Computed values

Si(100)-(2×1), with one H on each dimer atom, band of the O-C stretch of CH3 bonded to O (mixed with the rock of CH3 bonded to O; one mode per cell) at the reacting site after the step Si-H* + Hf(MeCp)2Me(OMe) → Si-Hf(MeCp)2(OMe)* + CH4, 1.2 nm² cell
functional: rev-vdW-DF2
remark: not checked against measurements; the product may have lower forms
absolute IR intensity A per cell (E-field perpendicular to the surface): 3.3 km/mol

gas-phase dissociation BMe3(SMe2) → BMe2(SMe2) + CH3
functional: r2SCAN-D4//ωB97X-D3(BJ)
remark: not checked against measurements
BDE at 0 K: 3.35 eV

hydroxylated α-Al2O3(0001) surface with 15.3 bridging OH groups per nm², Ru atom (in a molecule with no bond to the surface; bonded to 7 C) of intact adsorbed tricarbonyl(2,3-dimethylbutadiene)ruthenium, coverage 0.73 × 10¹⁴ cm⁻²
functional: HSE06 ΔSCF on r2SCAN+rVV10 geometries
remark: its lab check passed, but had no case like this; its calibration, in a metal, may not carry over; less sure for a transition metal in a compound
Ru 3d5/2 core-level binding energy (CLBE, from the surface's pre-adsorption vacuum level, aligned to one measured peak): 286.02 eV

zincblende indium monophosphide, In_{P} defect, charge +3, spin 1/2, about Cs symmetry, nucleus: In with 4 P at 2.54 to 2.58 Å, 6.51 Å from the atom with the most spin, mean of 2 alike
functional: DD-PBE0 on HSE06 geometries
remark: this charge is never the stable one; the isotropic part lacks core polarization
isotropic hyperfine coupling constant a_iso for ¹¹⁵In: 20.4 MHz
anisotropic ¹¹⁵In hyperfine interaction constant b (A∥ = a + 2b): 2.55 MHz

a-In–Ga–Zn–O with cation ratio In:Ga:Zn = 1:1:2, O atom (bonded to 1 Ga and 2 Zn at 1.81 to 1.94 Å), quenched sample no. 7, free of defects
functional: r2SCAN with semicore states
remark: such values missed their lab check; a learned potential made the glass
nuclear quadrupole coupling constant C_Q of ¹⁷O: 4.83 MHz

amorphous In-Zn oxide (In:Zn = 2:1), In atom (bonded to 4 O and 1 H; to 4 O without the defect; 2.24 Å from the defect) at interstitial H (charge -1; as H on metal; nearest metals Zn at 1.7 Å, In at 2.1 Å, In at 2.2 Å, In at 3.0 Å and In at 3.0 Å)
functional: r2SCAN
remark: not checked against measurements; a learned potential made the glass; usually not the lowest form at this charge; without the cell's charged background, about 0.2 eV higher per unit of positive charge; with the core hole its sign may differ
initial-state In 1s core-level binding energy shift relative to the In average in the defect-free film: 0.14 eV
initial-state indium 1s core-electron binding energy minus that of the same atom without the defect: -0.04 eV

gaseous Mn(hfac)2(C3H6O)2 (C3H6O has SMILES CC(C)=O), from the crystal with space group Cc, an ordered model of a disordered crystal
functional: rev-vdW-DF2
magnitude of the molecular dipole: 0.89 D
mean bond length ⟨d(Mn–O)⟩: 2.139 Å

H-terminated Si0.5Ge0.5(100)-(2×1) with one H per dimer atom, etch step (*Ge)(*Si)Ge(OH)2 + H2O(g) + H2O(g) → (*Si)Ge(OH)3 + *GeH + H2O(g) (H2O breaking the Ge-Ge back bond, with a second H2O as the proton's relay; once the site has reacted with 1 H2O), the Ge whose 2.44 Å bond is severed, initially bonded to O (1.79, 1.80 Å), Si (2.40 Å) and Ge (2.44 Å), simulation cell of 1.22 nm²
functional: HSE06-D3(BJ)//r2SCAN+rVV10
remark: its k-points omit Γ, so the gap may be too wide; one random arrangement of the alloy
theoretical E_gap (thin slab, incl. surface states, before reaction): 2.09 eV
E_HOMO − E_vac of the slab before reaction: -5.29 eV
energy of the lowest unoccupied state of the initial slab, referenced to vacuum: -3.20 eV
theoretical gap between the highest occupied and lowest unoccupied levels of the thin slab at the TS, including surface states: 1.95 eV
theoretical thin-slab band gap including surface states after the reaction step and removal of any gaseous product: 2.22 eV
position of the slab's highest occupied electronic level after the step and loss of any gaseous product (vacuum level set to zero): -5.25 eV